Calculated properties

Task: estimate the r2SCAN result for tetragonal La6Mg2CoN (space group I4/m).
Answer: formation energy from the elements -0.30 eV/atom

Task: estimate the r2SCAN result for tetragonal TiPtAu (space group P4/nmm).
Answer: formation energy from the elements -0.78 eV/atom